interstitial H near the a-SiO2/a-InGaZnO4 interface in structure model 2, site in a-SiO2 at 0.4 Å from interface no. 2, bound to 1 O in the +1 state and to 1 Zn in the -1 state by HISS (remark: one site in one model; shallow levels aren't counted; its depth differs with its charge) -> most stable charge state over the full EF range of the a-InGaZnO4 bandgap 1 e